Ag impurity in the Σ5 (001) twist GB of fcc Rh, solute swapped for a Rh atom 1.1 Å from the plane of the boundary, one per 0.72 nm² of boundary area / r2SCAN (remark: this method missed its lab check) / segregation energy relative to a substitutional site in bulk Rh (negative = favorable segregation): -0.33 eV